film of cubic lanthanum aluminate (110) (distorted by relaxation) on rutile iridium oxide (100) by r2SCAN+rVV10 (remark: an idealized interface; this method failed its lab check) → clamped-ion inverse interface capacitance 1.8 m²/F, EOT increase with ions held fixed 0.6 Å
arsenene/MoSi2N4 heterobilayer by r2SCAN+rVV10 with HSE06 band edges → conduction-band edge of the top layer above that of the bottom layer 0.067 eV
film of silica (110) (I-42d) on hexagonal ruthenium (10-11) by r2SCAN+rVV10 (remark: this method missed its lab check) → total (electronic + ionic) dielectric constant of the film's bulk phase along the interface normal 3.75, bulk high-frequency dielectric constant of the film material along the film normal 2.20
gallium (010)/tungsten carbide-structured tantalum nitride (10−10) by r2SCAN+rVV10 → work of separation 1.25 J m⁻², effective work of adhesion min(W_sep, 2γ_metal) 1.25 J m⁻², contact angle (CA) 93 °, interface spacing 1.96 Å